When Mo(cyclo[CCHCHCHCH])Cp adsorbed on Mo(321) is calculated with rev-vdW-DF2, the shortest bond from adsorbate Mo to surface Mo is 2.61 angstrom, the d_min(C–Mo), adsorbate C to surface Mo is 2.32 angstrom, the longest Mo-C bond length in the adsorbate is 2.39 angstrom and the longest carbon-carbon bond length in the adsorbate is 1.46 angstrom.